{"formula": "C10H16N6O4S", "sg": "P-1", "xc": "r2SCAN+rVV10 shifted to the HSE06 gap", "refractive index at 589 nm (at 41° from b)": 1.62, "refractive index at 589 nm (at 46° from a)": 1.75, "refractive index at 589 nm (at 47° from c)": 1.92}
{"formula": "monoclinic Li3VF6", "xc": "r2SCAN+U", "magnetisation [T]": 0.23}
{"formula": "Ba3SeS2", "sg": "Immm, No. 71", "xc": "r2SCAN+rVV10", "calculated band gap [eV]": 2.39}
{"formula": "Pt4B (platinum boride)", "sg": "R-3m, No. 166", "xc": "DFT (r2SCAN)", "mean Bader charge (Pt) [e]": -0.14, "mean Bader charge (B) [e]": 0.55}
{"formula": "La2Ru2CP2", "sg": "C2/m", "xc": "DFT (r2SCAN)", "field gradient Vzz (La) [×10²¹ V/m²]": 7.43, "field gradient's asymmetry (La)": 0.45, "quadrupole coupling size (La) [MHz]": 37.0, "highest NQR line (La) [MHz]": 7.76, "field gradient Vzz (Ru) [×10²¹ V/m²]": -2.49, "field gradient's asymmetry (Ru)": 0.33}
{"formula": "LiBaTl4", "sg": "Cmcm", "xc": "DFT (r2SCAN)", "absorption of a small sphere in water (400 to 700 nm) [μm²/μm³]": 18, "absorption of a small sphere in water (700 to 1350 nm) [μm²/μm³]": 3.5}
{"formula": "AmReH9", "sg": "P63/mmc", "xc": "DFT (r2SCAN)", "volume [Å³/atom]": 8.6}
{"formula": "YFe2Br8 (yttrium iron bromide)", "sg": "Cm, No. 8", "xc": "r2SCAN+U+rVV10 shifted to the HSE06 gap", "refractive index at 589 nm (at 32° from c)": 2.03, "refractive index at 589 nm (along b)": 2.11, "refractive index at 589 nm (at 35° from a)": 2.16}